Relaxed structures from a DFT study of Ca on Al's site next to Cl on O's site in Al2O3 (R-3c)

They can include metastable forms and reference structures, such as a clean host or a free molecule. Learned potentials proposed many of the starting structures, and made any amorphous part.

A periodic cell (Al75CaClO113), relaxed in r2SCAN:
190
Lattice="4.7594 10.9914 -4.332 7.1392 -9.6175 -4.332 -11.8986 -1.3739 -4.332" pbc="T T T"
O -0.736 -1.488 -11.913
O 1.647 0.118 -11.927
O -0.911 1.379 -11.932
Al -0.004 -0.002 -11.084
Al 0.01 -2.755 -10.599
Al -2.369 1.378 -10.594
Al 2.373 1.382 -10.596
O -1.649 -5.38 -9.751
O 0.916 -4.146 -9.764
O -1.635 -2.862 -9.754
O 3.092 -2.864 -9.77
O -3.995 -1.256 -9.755
O 0.726 -1.263 -9.775
O -1.45 0 -9.758
O 3.296 0.007 -9.766
O 0.727 1.268 -9.76
O -1.652 2.867 -9.759
O 3.102 2.861 -9.76
O 0.916 4.124 -9.765
O -3.829 -4.109 -9.734
O 5.473 -1.257 -9.746
O -4 1.279 -9.738
O 5.476 1.264 -9.74
O -3.837 4.121 -9.744
O -1.657 5.39 -9.744
Al 2.373 -1.364 -8.975
Al -4.767 -5.474 -8.888
Al -0.007 -5.51 -8.913
Al -2.355 -1.385 -8.907
Al 7.127 -1.363 -8.906
Al 4.746 2.748 -8.899
Al -4.753 2.759 -8.902
Al -0.011 2.758 -8.92
Al -2.381 6.868 -8.899
Al 2.365 -4.157 -8.454
Al -4.763 -8.219 -8.423
Al -2.383 -4.136 -8.433
Al -4.661 0.047 -8.41
Al -0.004 0.007 -8.431
Al 4.738 -0.002 -8.418
Al 9.519 0.009 -8.425
Al -2.379 4.131 -8.423
Al 2.381 4.145 -8.444
Al -4.781 8.238 -8.423
O -0.928 -9.617 -7.591
O -3.111 -8.356 -7.598
O -5.502 -6.756 -7.568
O -0.736 -6.781 -7.6
O -3.302 -5.493 -7.577
O 1.45 -5.517 -7.589
O -0.743 -4.269 -7.593
O -5.479 -4.243 -7.563
O 3.995 -4.228 -7.581
O -3.064 -2.651 -7.573
O 1.571 -2.706 -7.649
O 6.405 -2.623 -7.578
O -0.916 -1.381 -7.595
O 3.81 -1.434 -7.626
O 8.589 -1.34 -7.576
O -3.059 -0.102 -7.574
O 1.644 -0.134 -7.612
O 6.39 -0.109 -7.571
O -5.42 1.509 -7.564
O -0.744 1.502 -7.615
O 4 1.489 -7.587
O 8.794 1.494 -7.581
O 6.211 2.736 -7.57
O -3.281 2.764 -7.573
O 1.419 2.8 -7.63
O -5.488 4.009 -7.585
O -0.746 4.028 -7.586
O 4.035 4.022 -7.613
O 8.79 4.009 -7.581
O -7.856 5.608 -7.585
O -3.116 5.613 -7.587
O 1.645 5.612 -7.589
O -5.681 6.863 -7.577
O -0.935 6.873 -7.576
O -3.12 8.144 -7.594
O -5.462 -1.409 -7.542
O -7.478 -0.158 -7.495
Al -2.386 -6.869 -6.751
Al 2.284 1.498 -6.771
Al -4.764 5.493 -6.755
Al -7.144 -6.875 -6.736
Al 2.381 -6.875 -6.731
Al -4.683 -2.792 -6.704
Al -0.079 -2.795 -6.748
Al 4.767 -2.759 -6.743
Al 9.532 -2.698 -6.749
Al -7.058 1.404 -6.714
Al -2.359 1.385 -6.733
Al 7.147 1.372 -6.734
Al -0.009 5.507 -6.74
Al 4.75 5.489 -6.746
Al -2.381 9.62 -6.738
Al 2.259 -1.619 -6.414
Al -4.768 -5.507 -6.253
Al 0 -5.52 -6.26
Al 4.728 -5.48 -6.254
Al 7.162 -1.374 -6.262
Al -9.568 2.816 -6.268
Al -4.725 2.752 -6.254
Al -0.035 2.772 -6.257
Al 7.13 6.845 -6.254
Al -2.388 6.871 -6.256
Al 2.37 6.876 -6.254
Al 2.37 -9.611 -6.237
Al -7.084 -1.366 -6.158
Al -2.37 -1.363 -6.248
Al 4.751 2.744 -6.244
O -8.801 -1.465 -5.454
O 0.695 -1.54 -5.461
O -8.621 1.347 -5.496
O 0.855 1.372 -5.508
O 3.097 2.718 -5.494
O 3.108 -8.136 -5.4
O 0.919 -6.883 -5.416
O 5.668 -6.86 -5.415
O -1.655 -5.61 -5.428
O 3.097 -5.621 -5.41
O 7.841 -5.575 -5.359
O -8.792 -4.02 -5.414
O -4.027 -4.026 -5.406
O 0.717 -4.036 -5.424
O 5.477 -4.007 -5.406
O -1.475 -2.77 -5.429
O 3.284 -2.801 -5.44
O -6.191 -2.75 -5.383
O -3.994 -1.495 -5.376
O 5.543 -1.509 -5.382
Cl 3.194 -0.006 -5.389
O -1.644 0.116 -5.418
O -3.821 1.376 -5.405
O 5.747 1.377 -5.394
O -6.396 2.63 -5.414
O -1.661 2.654 -5.408
O -4.028 4.235 -5.417
O 5.494 4.228 -5.412
O 0.702 4.273 -5.444
O -1.476 5.512 -5.411
O 3.303 5.511 -5.425
O 5.486 6.748 -5.416
O 0.711 6.782 -5.428
O 3.095 8.351 -5.404
O 0.913 9.626 -5.407
O -6.363 0.116 -5.326
Al 4.761 -8.244 -4.574
Al 2.361 -4.154 -4.564
Al -2.382 -4.128 -4.567
Al -9.528 0.008 -4.57
Al 0.022 -0.002 -4.611
Al -2.382 4.139 -4.564
Al 2.354 4.151 -4.61
Al 4.747 8.226 -4.57
Al -4.717 0 -4.54
Al 5.099 -0.028 -4.39
Al 2.375 -6.891 -4.082
Al 4.762 -2.771 -4.077
Al -4.76 -2.747 -4.066
Al -0.015 -2.749 -4.087
Al -7.114 1.357 -4.074
Al -2.363 1.378 -4.085
Al 0.005 5.515 -4.086
Al 4.752 5.482 -4.096
Ca 2.389 1.473 -3.555
O -0.928 -4.127 -3.255
O 1.65 -2.911 -3.253
O -0.818 -1.305 -3.269
O -0.709 1.272 -3.259
O 3.831 4.096 -3.26
O 1.665 5.524 -3.277
O 1.649 -5.41 -3.245
O 3.833 -4.135 -3.247
O -3.123 -2.873 -3.237
O -5.48 -1.265 -3.222
O 4.105 -1.287 -3.195
O 1.309 -0.274 -3.232
O -3.301 0.013 -3.235
O -5.479 1.265 -3.22
O -3.112 2.858 -3.242
O 1.441 3.222 -3.225
O -0.981 4.173 -3.238
Al -2.409 -1.384 -2.407
Al 2.388 -1.444 -2.398
Al -0.078 2.804 -2.392
Al -0.02 -0.058 -1.944
O 0.755 1.487 -1.154
O -1.655 -0.112 -1.083
O 0.913 -1.405 -1.043
